DFT results

The reaction Si-N + HCl → Si-Cl + H-N of one molecule with one Si-N bond in amorphous-phase Si₄O₅N₂ (one representative 1.71 Å bond, attacked Si coordinated by 1 O and 3 N, leaving N by 3 Si at 113° and 119° to that bond) was studied in transition-state theory on r2SCAN+rVV10 (remark: not checked against measurements; a learned potential made the glass; the highest of 2 saddles; the attacked bond doesn't fully break; no tunnelling or back reaction), where its log₁₀(k0/s⁻¹) at 25 °C, with the zero-point term absorbed into the prefactor k0 equals 13.3, its common logarithm of the rate constant in s⁻¹ at T = 400 °C, given a molecule neighboring the bond equals 3.3, its reaction rate per bond at 400 °C in equilibrium with a gas reservoir at 1 bar (log10 of the value in s⁻¹) equals -5.0, its log₁₀(k0/s⁻¹) at 400 °C, with the zero-point term absorbed into the prefactor k0 equals 12.9, its common logarithm of the rate constant in s⁻¹ at T = 900 °C, given a molecule neighboring the bond equals 7.3 and its reaction rate per bond at 900 °C in equilibrium with a gas reservoir at 1 bar (log10 of the value in s⁻¹) equals -0.5.
Within transition-state theory on r2SCAN+rVV10, the reaction Si-Si + H2 → Si-H + H-Si of one molecule with one Si-Si bond in silicon-rich amorphous SiN:H network in which H makes up 13% of the atoms (Si₅₂N₅₆H₁₆ cell) (for one 2.37 Å bond taken as typical, with Si (coordinated to 2 N and 2 Si, at 105°, 115° and 124° to the bond) displaced from the attacked Si (coordinated to 1 H, 2 N and 1 Si)) (remark: not checked against measurements; the glass is a bond-switching model; other bonds change too; the highest of 2 saddles; rough, as the saddle's unstable mode wasn't resolved; a higher saddle may lie on the way; no tunnelling or back reaction) is found to have a log₁₀(k0/s⁻¹) at 25 °C, with the zero-point term absorbed into the prefactor k0 of 13.9, a common logarithm of the rate constant in s⁻¹ at T = 400 °C, given a molecule neighboring the bond of 9.1, a reaction rate per bond at 400 °C in equilibrium with a gas reservoir at 1 bar (log10 of the value in s⁻¹) of -10.9, a log₁₀(k0/s⁻¹) at 400 °C, with the zero-point term absorbed into the prefactor k0 of 13.3, a common logarithm of the rate constant in s⁻¹ at T = 900 °C, given a molecule neighboring the bond of 10.7 and a reaction rate per bond at 900 °C in equilibrium with a gas reservoir at 1 bar (log10 of the value in s⁻¹) of -3.5.